crystal & case & functional & remark & lg(k/s⁻¹) for the reaction starting from the adsorbed state, 250 °C \\
\hline
amorphous Si3N4 with 4.3 NH2 and 4.3 NH per nm², carrying the product of Ru(chd)(CO)3 → Ru(chd)(CO)2* + CO & reaction Ru(chd)(CO)2* + H2 → Ru(chd)(CO)(H2)* + CO (with the co-reactant's H-H bond parted), 1.16 nm² cell, gas at 10 Pa & transition-state theory on HSE06-D3(BJ)//r2SCAN+rVV10 & not checked against measurements; a lower path may exist; its edge-sharing tetrahedra may be unusually reactive; one patch of a glass that a learned potential made; the slab has a lower form; with estimated vibrations & -4.3 \\